Simulation summary

Compound	Space group	Functional	Volume [Å³ per atom]
orthorhombic GeSi₃	Pmma, No. 51	DFT-PBEsol	20.8